Calculated properties

β-Si3N4(0001) (6.0 NH2/nm², 6.0 NH/nm²), N atom (in a molecule with no bond to the surface; bonded to 2 C and Zr; accepting an H bond from N; one of 4 alike) of intact adsorbed Zr(NMe2)4, adsorption density 0.67 nm⁻² / PBEsol ΔSCF on r2SCAN+rVV10 geometries (remark: not checked against measurements) / N 1s core-level shift relative to N bonded to 2 C and Zr in gas-phase Zr(NMe2)4: -0.71 eV
aminated (001)-oriented monoclinic HfO2 with surface densities of 3.8 nm⁻² for bridging NH2 and 3.8 nm⁻² for bridging OH, N atom (bonded to 2 H and N, and to Hf of the surface; donating an H bond to O) of intact adsorbed N2H4, adsorption density 0.95 nm⁻² / PBEsol ΔSCF on r2SCAN+rVV10 geometries (remark: not checked against measurements; the surface is metastable, as it has a lower form) / N 1s BE shift (reference: N attached to N and 2 H in N2H4 vapor): -0.67 eV